Computed values

According to PBEsol, Ti2Te3 in R-3 has a density of electronic states g(E) within roughly 0.2 eV on either side of the Fermi level of 0.678 states/eV per atom.
At the WC level, MoB-type tungsten monoboride (+4.5% uniaxial strain along [100], other dimensions held) shows a density of electronic states g(E) within roughly 0.2 eV on either side of the Fermi level of 0.322 states/eV per atom.
At the SOGGA11 level, HfNb2WC3 in R3m (at 1.5 GPa) shows a density of electronic states g(E) within roughly 0.2 eV on either side of the Fermi level of 0.365 states/eV per atom.
At the BEEF-vdW level, MoAg2Br6 in R-3 shows a density of electronic states g(E) within roughly 0.2 eV on either side of the Fermi level of 0.547 states/eV per atom, a near-E_F spin polarization of 98.74 % and a maximum local spin moment of 1.932 μB.
At the r2SCAN level, Pt5Au3 in R-3m (on the lattice of Pt5Pd3) (remark: doubtful) shows a density of electronic states g(E) within roughly 0.2 eV on either side of the Fermi level of 0.733 states/eV per atom.
According to r2SCAN, Mn4GaSi3 in R3 has a density of electronic states g(E) within roughly 0.2 eV on either side of the Fermi level of 0.365 states/eV per atom, a near-E_F spin polarization of -60.14 % and a maximum local spin moment of 2.547 μB.
At the PBEsol level, Ag3Cu3Ga2 in Pmmm shows a density of electronic states g(E) within roughly 0.2 eV on either side of the Fermi level of 0.302 states/eV per atom.
According to LDA, Nb4Ir3Pt in P2/m has a density of electronic states g(E) within roughly 0.2 eV on either side of the Fermi level of 0.810 states/eV per atom.
According to HSE06, ReV in Imma has a density of electronic states g(E) within roughly 0.2 eV on either side of the Fermi level of 0.361 states/eV per atom, an avg. Fermi velocity v_F of 6.920 10⁵ m/s, a Hill shear modulus of 167.3 GPa, a polycrystalline Young's modulus (Hill) of 426.9 GPa, a Poisson's ratio ν_H in the Hill approximation of 0.276 and a polycrystalline P-wave velocity of 6.123 km/s.
According to PBEsol, ZnPd5 in C2/m has a density of electronic states g(E) within roughly 0.2 eV on either side of the Fermi level of 1.294 states/eV per atom.
At the r2SCAN+rVV10 level, Sn2IrMg in Cmcm shows a density of electronic states g(E) within roughly 0.2 eV on either side of the Fermi level of 0.262 states/eV per atom.
According to PBEsol, CoNbHfSi2 in C2/m (+3% biaxial strain in the (010) plane) has a density of electronic states g(E) within roughly 0.2 eV on either side of the Fermi level of 0.623 states/eV per atom, an energy difference ΔE with respect to the unstrained lattice of 22.65 meV per atom and an avg. in-plane stress (+ = tension) of 7.891 GPa.
According to LDA, CrB in Cmcm (+3% shear strain between [001] and [010]) has a density of electronic states g(E) within roughly 0.2 eV on either side of the Fermi level of 0.646 states/eV per atom, an avg. Fermi velocity v_F of 3.502 10⁵ m/s, an energy difference ΔE with respect to the unstrained lattice of 5.553 meV per atom and a τ of 7.423 GPa.
At the rMS-RPBEl level, AlAg2 in Cmmm (+1% uniaxial strain along [010]) shows a density of electronic states g(E) within roughly 0.2 eV on either side of the Fermi level of 0.247 states/eV per atom.
At the PBEsol+SOC level, Pt4CaSrSb4 in P4mm (+4.5% biaxial strain in the (001) plane) (remark: doubtful) shows a density of electronic states g(E) within roughly 0.2 eV on either side of the Fermi level of 0.509 states/eV per atom.
According to r2SCAN, BaLuCuAlO5 in P4mm has a density of electronic states g(E) within roughly 0.2 eV on either side of the Fermi level of 0.079 states/eV per atom.